Calculated properties

| Compound | Space group | Case | Method | Remark | Result |
|---|---|---|---|---|---|
| the gas-phase dissociative ionization e⁻ + GeClBr2 → GeBr2 + Cl⁺ + 2 e⁻ | - | - | CCSD(T)//ωB97X-D3(BJ) | not checked against measurements | thermochemical threshold energy at 0 K 14.88 eV |
| interstitial F at the Σ3 (112)[1-10] symmetric tilt grain boundary in fluorite CoSi2 | - | number of solute atoms per unit GB area = 2.89 nm⁻² | PBEsol + Landauer transport | the same calculation in r2SCAN missed its lab check on pure metals' clean boundaries; may not be converged | specific resistance added to the clean boundary's 1.09 fΩ m²; specific resistance 2.70 fΩ m²; mean electron reflection probability 68.8 %; Landauer conductance per area 0.2551 ×10¹⁵ S/m² |
| gas-phase dissociation tBuCOOH → (CH3)2CC(O)OH + CH3 | - | parent molecule: pivalic acid | r²SCAN-D4//ωB97X-D3(BJ) | not checked against measurements | bond dissociation energy at 0 K 2.86 eV |
| CaBe2Ge2-type SrPt2As2 | - | r2SCAN lattice parameters and atomic positions | GGA-PBEsol | - | mean Fermi velocity 5.21 ×10⁵ m/s |
| S_Cu in Cu(100) (site depth 3.6 Å) | - | - | rev-vdW-DF2 | this method missed its lab check on pure metals | substitution energy (S taken from gaseous H2S minus H2, Cu returned to solid Cu) 0.57 eV; segregation energy (from the like site 5.4 Å deep, negative if this site is favored) 0.09 eV |
| H-terminated Si0.5Ge0.5(100)-(2×1) (one H per dimer atom) after addition of 4.9 HCl per nm² | - | recoil ejection of GeH2 from the surface, kick along the outward normal to the group GeH2 as a whole, which has 1 Ge-Si and 1 Ge-Ge bonds to the surface and whose Ge lies 3.36 Å below the highest atom, 1.22 nm² cell at 0 K, one trajectory after a recoil of 5.831 eV | r²SCAN molecular dynamics | - | gain in potential energy (at 241.94 fs) 4.62 eV; gain in potential energy (at 303.91 fs) 4.47 eV; gain in potential energy (at 371.77 fs) 4.48 eV; gain in potential energy (at 445.34 fs) 4.50 eV; gain in potential energy (at 515.44 fs) 4.32 eV |
| gaseous Nb(NtBu)F | - | name: (tert-butylimido)fluoroniobium | ωB97X-D3(BJ) | - | Nb-N distance 1.738 Å; Nb-F distance 1.913 Å; F-Nb-N angle 120 degrees |
| the reaction CH3OH* → CH3* + OH* on Mo(110) precovered with 10.7 F per nm² | - | 1.12 nm² cell | optB88-vdW//rev-vdW-DF2 | the same calculation in rev-vdW-DF2 missed its lab check on clean surfaces' barriers; the layer rearranges into a lower form than its reference; the layer has a lower arrangement that the search missed; counts from the reactant's rearranged layer; the top may be too high, as its layer is in a higher form than the reactant's | activation barrier from the adsorbed reactant 1.20 eV |
| monoclinic InGaZnO4 | P2/m, monoclinic | substitutional selenium on the oxygen site, cation-ordered structure, O site coordinated by 2 Ga + 2 Zn, average distance 2.03 Å, total magnetic moment 1 μB for q = +1 and 0 μB for q = 0, metastable configuration for q = 0 | HISS | one charge is never the lowest (negative U); this method missed its lab check | transition level above valence band (+1/0) 1.64 eV; transition level below conduction band (+1/0) 2.40 eV |
| (110)-oriented W with a (2×1) superstructure of O in threefold hollows (one O per two surface W atoms) | - | aniline adsorbed, 1.13 nm² periodic slab model | r²SCAN+rVV10 | not checked against measurements | molecular adsorption energy (negative if bound) -1.35 eV |
| hexagonal La2O3 | P-3m1 | Ga migration by the vacancy mechanism, path: the lowest for long-range travel within one plane, on La's site, paired with a vacancy of La, charge -3 | r²SCAN | a rival form or path lies close; not checked against measurements | lowest principal value of the saddle's elastic dipole less the ground state's orientation average (positive if it expands the crystal) -3.9 eV; middle principal value of the saddle's elastic dipole less the ground state's orientation average (positive if it expands the crystal) 2.5 eV; highest principal value of the saddle's elastic dipole less the ground state's orientation average (positive if it expands the crystal) 10.7 eV |
| cubic Li2PdAl | F-43m, cubic | no grain boundaries, completely diffuse surface scattering, orientation average | r²SCAN + a Boltzmann size-effect model | not checked against measurements; its bulk resistivity comes from a calculation that missed its lab check | thin-film resistivity at 295 K (5 nm thick) 15.2 μΩ cm; thin-film resistivity at 295 K (10 nm thick) 11.4 μΩ cm; thin-film resistivity at 295 K (20 nm thick) 9.39 μΩ cm; thin-film resistivity at 295 K (50 nm thick) 8.18 μΩ cm |
| one Sb atom on free-standing pristine monolayer 1T-PtS2 | - | at the transition state for passing through | r²SCAN+rVV10 | - | deformation energy of the sheet 7.32 eV |
| a free-standing (100) film of 6 cation layers cut from monoclinic (P21/c) Hf0.5Zr0.5O2 | - | Hf and Zr in alternate planes, with 1 × (O added as a peroxide) on each face per 27 Å² cell | HSE06 on r²SCAN+rVV10 geometries | not checked against measurements; the k-mesh can miss a band edge | ionisation energy (face with the higher vacuum level) 8.56 eV; ionisation energy (face with the lower vacuum level) 7.57 eV; electron affinity (face with the higher vacuum level) 4.28 eV; electron affinity (face with the lower vacuum level) 3.29 eV; calculated band gap (counting any surface states) 4.28 eV |
| gas-phase dissociation GaMe2(SMe)⁻ → GaMe(SMe)⁻ + CH3 | - | - | ωB97M-V//ωB97X-D3(BJ) | not checked against measurements | dissociation energy at 0 K 1.66 eV |
| gas-phase dissociative ionization e⁻ + PhSH → Ph⁺ + SH + 2 e⁻ | - | parent molecule: benzenethiol | PBE0-D3(BJ)//ωB97X-D3(BJ) | not checked against measurements | thermochemical threshold energy at 0 K 11.93 eV |